bare Rh(111), reaction MoO2Cl2 → MoOCl2* + O*, 0.99 nm² cell, gas at 10 Pa by transition-state theory on r²SCAN+rVV10 (remark: this method missed its lab check on sticking probabilities; r2SCAN+rVV10's magnetism here may be an artefact; with estimated vibrations) -> log10 of the attempt frequency for reaction from the adsorbed state in s⁻¹ at 250 °C 13.0, log10 of the forward rate constant from the adsorbed state (s⁻¹) at 250 °C 6.1
model native oxide of W: a-WO3, 4.1 OH nm⁻², reaction C6H11* + H2O → C6H12O + H* at a full inhibitor layer of 3-hexyne (bound by hexyne + H* → C6H11*; 2.7 per nm²), 1.46 nm² cell, gas at 10 Pa by transition-state theory on r²SCAN+rVV10 (remark: this method missed its lab check on layers' densities and losses; an approximate top, which may be no true saddle; one patch of a glass that a learned potential made; with estimated vibrations) -> log10 of the attempt frequency for reaction from the adsorbed state in s⁻¹ at 250 °C 13.4, log10 of the forward rate constant from the adsorbed state (s⁻¹) at 250 °C -8.3
bare Ru(0001) surface, reaction CoCp2 → Co(C5H5)* + C5H5* (CoCp2 = bis(cyclopentadienyl)cobalt) at a full inhibitor layer of bis(dimethylamino)dimethylsilane (bound by SiMe2(NMe2)2 → SiC6H17N2* + ½ H2; 1.9 per nm²), 1.57 nm² cell, gas at 10 Pa by transition-state theory on r²SCAN+rVV10 (remark: not checked against measurements; from a constrained structure, not a true saddle; the inhibitors move aside, over an unknown barrier; with estimated vibrations) -> log10 of the attempt frequency for reaction from the adsorbed state in s⁻¹ at 250 °C 11.3, log10 of the forward rate constant from the adsorbed state (s⁻¹) at 250 °C 5.9
H-terminated Si(110) (one H per top-layer Si atom), reaction MoOCl4 → MoOCl3* + Cl* (opening one of the surface's Si-Si bonds), 1.25 nm² cell, gas at 10 Pa by transition-state theory on r²SCAN+rVV10 (remark: this method missed its lab check on sticking probabilities; a higher saddle may lie on the way; a spin crossing wasn't calculated; an approximate top, which may be no true saddle; an electron probably moves on adsorption; its electronic state is in doubt) -> log10 of the attempt frequency for reaction from the adsorbed state in s⁻¹ at 250 °C 12.6, log10 of the forward rate constant from the adsorbed state (s⁻¹) at 250 °C -3.6
TiN(111), with a full layer of O in the places of the next N, and H on one O in three, reaction O-H* + Ru(C6H6)(chd) → O-Ru(chd)(C6H6·H)* (Ru(C6H6)(chd) = (benzene)(1,3-cyclohexadiene)ruthenium), 0.93 nm² cell, gas at 10 Pa by transition-state theory on r²SCAN+rVV10 (remark: this method missed its lab check on sticking probabilities; with estimated vibrations) -> log10 of the attempt frequency for reaction from the adsorbed state in s⁻¹ at 250 °C 13.3, log10 of the forward rate constant from the adsorbed state (s⁻¹) at 250 °C -5.7
amorphous HfO2 surface with an OH density of 6.7 nm⁻², reaction HfCl4 → HfCl3* + Cl* at a full inhibitor layer of butyl(dimethylamino)dimethylsilane (bound by SiMe2(nBu)(NMe2) + H* → SiC6H15* + C2H7N; 2.5 per nm²), less one molecule per cell,, 1.19 nm² cell, gas at 10 Pa by transition-state theory on r²SCAN+rVV10 (remark: not checked against measurements; an unconfirmed saddle; one patch of a glass that a learned potential made; with estimated vibrations) -> log10 of the attempt frequency for reaction from the adsorbed state in s⁻¹ at 250 °C 12.1, log10 of the forward rate constant from the adsorbed state (s⁻¹) at 250 °C -2.6
amorphous Ta2O5 surface with an OH density of 4.7 nm⁻², reaction O-[C3H9Si]* + MoCl5 → O-MoCl4* + [C3H9Si]Cl at a full inhibitor layer of (dimethylamino)trimethylsilane (bound by SiMe3(NMe2) + H* → SiC3H9* + C2H7N; 3.9 per nm²), less one molecule per cell,, 1.27 nm² cell, gas at 10 Pa by transition-state theory on r²SCAN+rVV10 (remark: not checked against measurements; one patch of a glass that a learned potential made; the slab has a lower form; with estimated vibrations) -> log10 of the attempt frequency for reaction from the adsorbed state in s⁻¹ at 400 °C 12.4
bare NiAl(110) slab, reaction Ru(tmm)(CO)3 → Ru(tmm)(CO)2* + CO* (Ru(tmm)(CO)3 = tricarbonyl(trimethylenemethane)ruthenium), 0.92 nm² cell, gas at 10 Pa by transition-state theory on r²SCAN+rVV10 (remark: this method missed its lab check on sticking probabilities; a higher saddle may lie on the way; a lower path may exist; the adsorbed molecule has a nearly broken bond; with estimated vibrations) -> log10 of the attempt frequency for reaction from the adsorbed state in s⁻¹ at 250 °C 13.7, log10 of the forward rate constant from the adsorbed state (s⁻¹) at 250 °C 5.1
bare Cu(111) surface, reaction HfCp(NMe2)3 → Hf(C5H5)(NMe2)2* + NMe2* (HfCp(NMe2)3 = (cyclopentadienyl)tris(dimethylamido)hafnium) at a full inhibitor layer of octylphosphonic acid (bound by OctPO3H2 → PC8H18O3* + ½ H2; 5.4 per nm²), less one molecule per cell,, 1.48 nm² cell, gas at 10 Pa by transition-state theory on r²SCAN+rVV10 (remark: not checked against measurements; a surface atom is drawn up, over an unknown barrier; from a constrained structure, not a true saddle; the inhibitors move aside, over an unknown barrier; the reference layer relaxed to a lower form; with estimated vibrations) -> log10 of the attempt frequency for reaction from the adsorbed state in s⁻¹ at 250 °C 9.8, log10 of the forward rate constant from the adsorbed state (s⁻¹) at 250 °C -38.3
β-Si3N4(0001) with 6.0 OH and 6.0 NH per nm², carrying the product of O-H* + Ru(dmpd)2 → O-Ru(dmpd)* + Hdmpd, reaction Ru(dmpd)* + H2 → RuH(dmpd)* + H* (with that H on an atom that held the fragment), 1.50 nm² cell, gas at 10 Pa by transition-state theory on r²SCAN+rVV10 (remark: not checked against measurements; the precursor's own reaction is doubtful; the slab has a lower form) -> log10 of the attempt frequency for reaction from the adsorbed state in s⁻¹ at 250 °C 14.7, log10 of the forward rate constant from the adsorbed state (s⁻¹) at 250 °C 7.4
amorphous Al2O3 surface with an OH density of 7.2 nm⁻², reaction [C6H5O3P]H* + MoCl5 → [C6H5O3P]MoCl4* + HCl at a full inhibitor layer of phenylphosphonic acid (bound by PhPO3H2 + OH* → PC6H6O3* + H2O; 3.6 per nm²), less one molecule per cell,, 1.11 nm² cell, gas at 10 Pa by transition-state theory on r²SCAN+rVV10 (remark: not checked against measurements; an unconfirmed saddle; one patch of a glass that a learned potential made; the reference layer relaxed to a lower form; the slab has a lower form; with estimated vibrations) -> log10 of the attempt frequency for reaction from the adsorbed state in s⁻¹ at 400 °C 13.2, log10 of the forward rate constant from the adsorbed state (s⁻¹) at 400 °C -2.4
amorphous RuO2 film on Ru(0001) bearing 3.8 OH/nm² (model of the native oxide on Ru), reaction C4H12NSi* + H2 → C4H13NSi + H* at a full inhibitor layer of bis(dimethylamino)dimethylsilane (bound by SiMe2(NMe2)2 + H* → SiC4H12N* + C2H7N; 1.9 per nm²), 1.57 nm² cell, gas at 10 Pa by transition-state theory on r²SCAN+rVV10 (remark: this method missed its lab check on layers' densities and losses; one patch of a glass that a learned potential made; the reference surface relaxed to a lower form; with estimated vibrations) -> log10 of the attempt frequency for reaction from the adsorbed state in s⁻¹ at 250 °C 11.6, log10 of the forward rate constant from the adsorbed state (s⁻¹) at 250 °C -6.8